Simulation summary

Task: estimate the r2SCAN+rVV10 with HSE06 band edges result for P21/c HfO2(11-1) on Cmce P(010).
Answer: VBO (HfO2 − P) -3.24 eV and CBO (HfO2 − P) 2.03 eV

Task: estimate the r2SCAN+rVV10 with HSE06 band edges result for palladium disulfide (001) covered by potassium magnesium fluoride (100).
Answer: VBO (KMgF3 − PdS2) -3.86 eV and CBO (KMgF3 − PdS2) 5.03 eV

As measured, the interface of Si with CdF2 has a conduction band offset of 0.6 eV (Si's edge is the higher, film, across a thin CaF2 layer on Si(111), XPS).
Q: What does r2SCAN+rVV10 with HSE06 band edges give for silicon (110) covered by cadmium fluoride (110), coincidence cell 2?
A: The VBO (CdF2 − Si) is -4.52 eV and the CBO (CdF2 − Si) is -0.408 eV.

Q: What does r2SCAN+rVV10 with HSE06 band edges give for aluminum arsenide (110) covered by cubic cadmium sulfide (110)?
A: The VBO (CdS − AlAs) is -1.03 eV and the CBO (CdS − AlAs) is -0.902 eV.

Task: estimate the r2SCAN+rVV10 with HSE06 band edges result for Fm-3m Li2S(110) on I-42d ZnGeAs2(101), fit 2.
Answer: VBO (Li2S − ZnGeAs2) -1.99 eV and CBO (Li2S − ZnGeAs2) 1.32 eV

Task: estimate the r2SCAN+rVV10 with HSE06 band edges result for orthorhombic barium titanate (100) covered by perovskite calcium stannate (010).
Answer: VBO (CaSnO3 − BaTiO3) -0.632 eV and CBO (CaSnO3 − BaTiO3) 0.0611 eV

Q: What does r2SCAN+rVV10 with HSE06 band edges give for AgScSe2 (10-12) covered by sodium chloride (100), coincidence cell 2?
A: The VBO (NaCl − AgScSe2) is -3.42 eV and the CBO (NaCl − AgScSe2) is 1.92 eV.

Q: What does r2SCAN+rVV10 with HSE06 band edges give for P63mc BeO(10-10) on P63mc MgTe(10-10)?
A: The VBO (BeO − MgTe) is -3.82 eV and the CBO (BeO − MgTe) is 2.66 eV.

Task: estimate the r2SCAN+rVV10 with HSE06 band edges result for Sb2Te2Se (0001) covered by cubic zinc sulfide (111)A, coincidence cell 2.
Answer: VBO (ZnS − Sb2Te2Se) -0.816 eV and CBO (ZnS − Sb2Te2Se) 2.38 eV

Q: What does r2SCAN+rVV10 with HSE06 band edges give for barium iodide (100) covered by potassium iodide (100)?
A: The VBO (KI − BaI2) is 0.709 eV and the CBO (KI − BaI2) is 1.52 eV.

Task: estimate the r2SCAN+rVV10 with HSE06 band edges result for lithium chloride (100) covered by calcium tungstate (001).
Answer: VBO (CaWO4 − LiCl) -0.805 eV and CBO (CaWO4 − LiCl) -3.12 eV

Task: estimate the r2SCAN+rVV10 with HSE06 band edges result for silicon carbide (110) [F-43m] covered by aluminum antimonide (110).
Answer: VBO (AlSb − SiC) 1.46 eV and CBO (AlSb − SiC) 0.794 eV

Q: What does r2SCAN+rVV10 with HSE06 band edges give for strontium sulfide (100) covered by potassium chloride (100)?
A: The VBO (KCl − SrS) is -2.72 eV and the CBO (KCl − SrS) is 0.460 eV.

Task: estimate the r2SCAN+rVV10 with HSE06 band edges result for P63mc KSnAs(10-10) on F-43m GaSb(110).
Answer: VBO (KSnAs − GaSb) -0.153 eV and CBO (KSnAs − GaSb) 0.0933 eV

Q: What does r2SCAN+rVV10 with HSE06 band edges give for germanium monosulfide (100) covered by barium sulfide (100)?
A: The VBO (BaS − GeS) is -0.916 eV and the CBO (BaS − GeS) is 0.461 eV.

Task: estimate the r2SCAN+rVV10 with HSE06 band edges result for boron phosphide (110) covered by cubic zinc sulfide (110).
Answer: VBO (ZnS − BP) -1.76 eV and CBO (ZnS − BP) -0.301 eV